Computed values

Q: What does HISS give for a Si dangling bond (backed by three Si, a model of the Pb1 centre) with added Cl near the interface of Si4O5N2/Si(001) (1.1 Å into the Si from interface 2) (remark: one site in one model; the site was built around H, so may be tight; a lower structure may be missing; not checked against measurements)?
A: The ΔE_pass (molecular Cl2 reference, E_F at Si midgap, negative if exothermic) is -1.40 eV and the ΔE_rxn for passivation (HCl in, 1/2 H2 out, E_F at Si midgap, neg. = exothermic) is -0.38 eV.

Task: estimate the HISS result for O vacancy with added Cl near the amorphous HfO2/amorphous InGaZn4O7 interface (0.2 Å into the amorphous HfO2 from interface 1) (remark: one site in one model; the defect moves or rebonds away from this site; a lower structure may be missing; not checked against measurements).
Answer: DFT reaction energy of passivation against Cl2 molecules, E_F at mid-gap in amorphous InGaZn4O7 (negative values exothermic) 1.06 eV and passivation reaction energy with HCl as source and 1/2 H2 as by-product, E_F at mid-gap of amorphous InGaZn4O7 (negative if exothermic) 2.08 eV

Q: What does DFT (r2SCAN) give for an O vacancy–Cl complex near the amorphous Al2O3/bixbyite In2O3(001) interface (2.4 Å into the bixbyite In2O3 from interface 1) (remark: one site in one model; not checked against measurements)?
A: The passivation energy E_pass relative to Cl2 molecules at E_F = E_VBM + E_g/2 of bixbyite In2O3 (< 0 if exothermic) is -0.58 eV and the passivation reaction energy (negative if exothermic) from HCl, releasing 1/2 H2 (Fermi level at mid-gap of bixbyite In2O3) is 0.39 eV.

Task: estimate the HISS result for a Si dangling bond (backed by two N and one O) with added Cl near the interface of SiO2 on Si3N4 (0.7 Å into the amorphous Si3N4 from interface 2) (remark: one site in one model; the site was built around H, so may be tight; a lower structure may be missing; not checked against measurements).
Answer: DFT reaction energy of passivation against Cl2 molecules, E_F at mid-gap in amorphous Si3N4 (negative values exothermic) -2.92 eV and passivation reaction energy with HCl as source and 1/2 H2 as by-product, E_F at mid-gap of amorphous Si3N4 (negative if exothermic) -1.90 eV

Task: estimate the hybrid DFT (HSE06) result for an O vacancy with added Cl near the interface of amorphous SiO2 on amorphous InGaZnO4 (model 2) (0.4 Å into the amorphous SiO2 from interface 1) (remark: one site in one model; includes a wider rearrangement of the stack; not checked against measurements).
Answer: DFT reaction energy of passivation against Cl2 molecules, E_F at mid-gap in amorphous InGaZnO4 (negative values exothermic) -2.69 eV and passivation reaction energy with HCl as source and 1/2 H2 as by-product, E_F at mid-gap of amorphous InGaZnO4 (negative if exothermic) -1.71 eV

Task: estimate the HISS result for O vacancy with added Cl near the amorphous HfO2/amorphous In2O3 interface (1.0 Å into the amorphous HfO2 from interface 1) (remark: one site in one model; a lower structure may be missing; not checked against measurements).
Answer: DFT reaction energy of passivation against Cl2 molecules, E_F at mid-gap in amorphous In2O3 (negative values exothermic) -1.03 eV and passivation reaction energy with HCl as source and 1/2 H2 as by-product, E_F at mid-gap of amorphous In2O3 (negative if exothermic) -0.01 eV

Q: What does hybrid DFT (HSE06) give for an In dangling bond (backed by two As and one O) with added Cl near the interface of HfO2 on In-terminated InAs(001) (0.2 Å into the InAs from interface 1, the upper cation-terminated (001) face of InAs against HfO2) (remark: one site in one model; the site was built around H, so may be tight; a lower structure may be missing; the passivant also bonds to other atoms; not checked against measurements)?
A: The passivation reaction energy relative to Cl2 molecules, with the Fermi level at InAs midgap (negative if exothermic) is -1.12 eV and the passivation reaction energy (negative if exothermic) from HCl, releasing 1/2 H2 (Fermi level at mid-gap of InAs) is -0.14 eV.

Q: What does HISS give for an O vacancy with added Cl near the interface of amorphous HfO2 on amorphous In3GaZn2O8 (0.5 Å into the amorphous In3GaZn2O8 from interface 1) (remark: one site in one model; a lower structure may be missing; not checked against measurements)?
A: The DFT reaction energy of passivation against Cl2 molecules, E_F at mid-gap in amorphous In3GaZn2O8 (negative values exothermic) is -1.32 eV and the passivation reaction energy with HCl as source and 1/2 H2 as by-product, E_F at mid-gap of amorphous In3GaZn2O8 (negative if exothermic) is -0.30 eV.

Task: estimate the hybrid DFT (HSE06) result for a Si dangling bond (backed by two Si and one O) with added Cl near the interface of La-doped HfO2/SiO2 on Si(001) (0.4 Å into the Si from interface 4, the lower (001) face of Si against SiO2) (remark: one site in one model; the site was built around H, so may be tight; a lower structure may be missing; not checked against measurements).
Answer: ΔE_pass (molecular Cl2 reference, E_F at Si midgap, negative if exothermic) -3.05 eV and ΔE_rxn for passivation (HCl in, 1/2 H2 out, E_F at Si midgap, neg. = exothermic) -2.07 eV

Q: What does hybrid DFT (HSE06) give for O vacancy with added Cl near the amorphous HfO2/amorphous InGa3Zn2O8 interface (0.2 Å into the amorphous HfO2 from interface 1) (remark: one site in one model; includes a wider rearrangement of the stack; a lower structure may be missing; not checked against measurements)?
A: The DFT reaction energy of passivation against Cl2 molecules, E_F at mid-gap in amorphous InGa3Zn2O8 (negative values exothermic) is 0.60 eV and the passivation reaction energy with HCl as source and 1/2 H2 as by-product, E_F at mid-gap of amorphous InGa3Zn2O8 (negative if exothermic) is 1.58 eV.

Q: What does HISS give for an O vacancy with added Cl near the interface of orthorhombic Hf0.5Zr0.5O2(100) on amorphous SiO2 (0.3 Å into the orthorhombic Hf0.5Zr0.5O2 from interface 1) (remark: one site in one model; includes a wider rearrangement of the stack; not checked against measurements)?
A: The passivation reaction energy (negative if exothermic) exchanging atoms with Cl2 molecules (Fermi level at mid-gap of orthorhombic Hf0.5Zr0.5O2) is -0.78 eV and the passivation reaction energy (negative if exothermic) from HCl, releasing 1/2 H2 (Fermi level at mid-gap of orthorhombic Hf0.5Zr0.5O2) is 0.23 eV.

Q: What does hybrid DFT (HSE06) give for O vacancy with added Cl near the amorphous Al2O3/amorphous InGaZnO4 interface (0.7 Å into the amorphous InGaZnO4 from interface 2) (remark: one site in one model; a lower structure may be missing; not checked against measurements)?
A: The DFT reaction energy of passivation against Cl2 molecules, E_F at mid-gap in amorphous InGaZnO4 (negative values exothermic) is -0.63 eV and the passivation reaction energy with HCl as source and 1/2 H2 as by-product, E_F at mid-gap of amorphous InGaZnO4 (negative if exothermic) is 0.35 eV.